clean (100) surface of TiN, reaction TiCl4 → TiCl3* + Cl* at a full inhibitor layer of acetylacetone (enol) (bound by Hacac → C5H7O2* + ½ H2; 3.4 per nm²), 1.78 nm² cell
functional: rev-vdW-DF2//r2SCAN+rVV10
remark: not checked against measurements; the adsorbed precursor is ionized, so this holds only at about one per cell
activation barrier (from the adsorbed state): 1.59 eV

rutile-type TiO2 with 2 substitutional Al on the Ti sublattice and 1 vacancy on the O sublattice per 8-formula-unit cell, lowest arrangement found, (110) film strained 50% of the way to the lattice of RuO2, space group Cm
functional: r2SCAN+rVV10
remark: not checked against measurements
strain energy relative to the stress-free cell: 19.8 meV per formula unit
mean in-plane stress (positive if tensile): 4.2 GPa
strain imposed on the film's plane through the basal lattice constant (positive if tensile): -0.75 %
strain imposed on the film's plane through lattice constant c (positive if tensile): 2.58 %